{"formula": "LiSc2Br6", "sg": "C2/c", "xc": "HSE06", "computed band gap [eV]": 1.4}
{"formula": "Bi3AuO6", "sg": "Cmc21", "xc": "HSE06", "computed band gap [eV]": 2.8}
{"formula": "CeNiF6", "sg": "#225", "xc": "HSE06", "computed band gap [eV]": 3.2}
{"formula": "Ti3Ni", "sg": "#223", "xc": "r2SCAN", "computed band gap [eV]": 0.0}
{"formula": "NbAsTe", "sg": "#71", "xc": "HSE06", "computed band gap [eV]": 0.0}
{"formula": "LiTlBe2Cl6", "sg": "#15", "xc": "r2SCAN+rVV10", "computed band gap [eV]": 5.0}
{"formula": "VNi3Pt12", "sg": "P4/mmm", "xc": "r2SCAN", "computed band gap [eV]": 0.0}
{"formula": "Fr4RuO4", "sg": "#87", "xc": "HSE06", "computed band gap [eV]": 2.1}